{"compound": "HfC", "space_group": "Fm-3m", "system": "dissolved La, rich limits set by the pure elements or spontaneous vacancies, ignoring other compounds", "method": "PBEsol on r²SCAN geometries", "remark": "the same calculation in r2SCAN missed its lab check; this route is in doubt", "equilibrium E_a for Hf-vacancy-assisted diffusion from the ground-state site, Hf-rich [eV]": 10.36, "equilibrium activation energy Q for diffusion via Hf vacancies in the C-rich limit, measured from its lowest-energy site [eV]": 9.14}